First-principles data

pristine Rh(111), surface Rh atom (bonded to 9 Rh, and to 2 C of the adsorbate; 0.2 Å above the adsorbate-free surface's top heavy atom) beside intact adsorbed RuCp2, coverage 1.01 per nm² | r2SCAN ΔSCF on r2SCAN+rVV10 geometries (remark: its lab check passed, but had no case like this; partly dissociated, with a bond stretched by over 18%; at best metastable, as a reacted form is lower) | Rh 3d5/2 BE (vs. E<sub>F</sub>, one-point calibration to experiment) 307.15 eV | Rh 3d5/2 relative binding energy (substrate line set to zero) -0.07 eV | initial-state term of ΔE<sub>B</sub>(Rh 3d5/2) relative to the substrate line -0.32 eV | screening component of the substrate-referenced rhodium 3d5/2 binding-energy shift 0.25 eV